Calculated properties

Within RPBE, O2 adsorbed on bare ZrN(100) (coverage 0.73 per nm², intact) is found to have a shortest bond from adsorbate O to surface Zr of 2.07 Å.